Computed values

orthorhombic MgO2Zn [Pmc21], Fe substitutional on Mg, chemically ordered alloy
functional: r²SCAN
no. of unpaired electrons for defect charge +1: 5
no. of unpaired electrons for defect charge 0: 4
on-site magnetic moment of Fe in the +1 charge state, integrated over the PAW sphere: 4.02 Bohr magnetons
on-site magnetic moment of Fe in the 0 charge state, integrated over the PAW sphere: 3.55 Bohr magnetons

reaction 1/2 [Cu(Me-amd)]2(g) + 7/6 [AlI3]2(g) + 7/2 H2(g) → CuAl2(s) + 1/3 AlH2(Me-amd)(g) + 2/3 CH3CHNCH3(g) + 2/3 HCN(g) + 7 HI(g), Me-amd: N,N'-dimethylacetamidinate
functional: CCSD(T) with measured sublimation enthalpies and rev-vdW-DF2's formation energy of the solid
change in enthalpy on reaction, ΔH, at 298 K: 7.99 eV

non-crystalline Al2O3 layer over a non-crystalline InGaZn4O7 underlayer, In atom (bonded to 6 O at 2.15 to 2.41 Å; bonded to the added O; 0.6 Å into the amorphous InGaZn4O7 from the interface) at interstitial O (charge 0; 2.5 Å into the amorphous InGaZn4O7 from the interface) in a stack
functional: PBEsol ΔSCF on HSE06 geometries
remark: atoms' shifts narrowly missed their lab check; one small model of the interface; includes a wider rearrangement of the stack; atoms move off their sites
In 3d core-level shift relative to the same atom in the defect-free structure: -0.08 eV
In 3d core-level shift in the initial-state approximation, with respect to the same atom in the absence of the defect: -0.10 eV
final-state contribution to the In 3d core-level shift relative to the same atom without the defect: 0.02 eV

(101)-oriented alpha-cristobalite SiO2 with 4.9 Q3 Si-OH surface sites per nm², band of the Hf-H stretch of HfH bonded to two Cl and two O (one mode per cell) at the reacting site after the step O-HfCl3* + H2 → O-HfHCl2* + HCl (earlier: HfCl4 binds at O-H and loses Cl as HCl), computational cell 1.6 nm² in area
functional: GGA-PBEsol
remark: the product may have lower forms
mean bond length ⟨r⟩ of the stretching bonds: 1.876 angstrom

A-type La2O3, O vacancy defect complexed with a Hf substitutional on La, charge -3, spin 1, on the O site with 4 La at a mean 2.39 Å, about Cs symmetry, nucleus: La with 6 O at 2.38 to 3.01 Å, with the most spin
functional: r²SCAN on HSE06 geometries
remark: hardly checked against measurements for such a metal; the ground state is unsure; the orbital term is left out, and may be large; the isotropic part lacks core polarization
¹³⁹La Fermi contact hyperfine coupling: 79.0 MHz
anisotropic ¹³⁹La hyperfine coupling constant b (A∥ = a + 2b): -5.43 MHz

slab model of the orthorhombic Pca21 Hf0.5Zr0.5O2 (010) surface (free-standing, 6 cation layers), polar axis c, Hf and Zr in alternate planes, 2×1 cell, bare, doped with 1 Ti for Hf per 53 Å² cell, dopants in the middle layers
functional: LDA on r²SCAN+rVV10 geometries
remark: not checked against measurements
energy of solution of rutile TiO2 with formation of monoclinic HfO2: 0.188 eV per Ti
magnitude of the doping-induced change in the vacuum-level step: 0.20 eV

polar orthorhombic (Pca21) Hf0.5Zr0.5O2 with Sc on 6.25% of the cation sites and Cl on 3.12% of the anion sites, stress-free, one quasi-random Hf15Zr15Sc2O62Cl2 cell, uniform polarization reversal with oxygen crossing the cation planes, through Pbcm
functional: HSE06 on r²SCAN+rVV10 geometries
computed band-gap energy (at the transition state): 5.42 eV

amorphous In-Ga mixed oxide with a molar In-to-Ga ratio of 1:5, O atom (bonded to 1 In and 2 Ga; 3.53 Å from the defect) at interstitial H (charge -1; as a hydroxyl; nearest metals Ga at 2.2 Å, In at 2.6 Å, Ga at 2.8 Å, Ga at 2.8 Å and Ga at 3.1 Å)
functional: r²SCAN
remark: such values missed their lab check; a learned potential made the glass; metals trap two of the electrons, and in HSE06 such forms are almost never as stable as charge +1; includes a lasting rearrangement of the glass; the sign means little, as η is near 1
¹⁷O quadrupole coupling C_Q (eQV_zz/h): -2.46 MHz
asymmetry ηQ of the quadrupole coupling tensor: 0.95

zinc-blende GeSi [F-43m], Au substitutional on Si, an ordered alloy, charge 0, spin 1/2, about Cs symmetry, nucleus: Si with 4 Ge at 2.38 to 2.41 Å, 2.38 Å from the atom with the most spin, mean of 2 alike
functional: DD-PBE0 on HSE06 geometries
remark: not the lowest state that a search found; the ground state is unsure; sensitive to the k-mesh; the isotropic part lacks core polarization
²⁹Si a_iso: -11.6 MHz
b(²⁹Si) (A∥ = a + 2b): -4.13 MHz

2L MgI2 with antiparallel AbC-AcB stacking order, sites labeled bottom to top, uppercase for anions and lowercase for cations
functional: rev-vdW-DF2
remark: not checked against measurements
computed band-gap energy: 3.50 eV

near-interface O interstitial in the m-HfO2(001)/a-SiO2 stack, 0.1 Å from interface 2 in a-SiO2, bonded to 2 Si for q = 0 and to 2 Si for q = -2
functional: HISS
remark: one site in one model; includes a wider rearrangement of the stack; the defect moves or rebonds away from this site; its depth differs with its charge; the same calculation in HSE06 missed its lab check
Fermi level above the monoclinic HfO2 VBM at which charge states 0 and -2 have equal formation energy: 1.75 eV

IrCp(CO)2 adsorbed on Ir(111) precovered with 7.4 O per nm², slab area 1.61 × 10⁻¹⁴ cm² per cell
functional: rev-vdW-DF2
remark: this method missed its lab check on clean surfaces
binding energy to the surface (negative if bound): -2.33 eV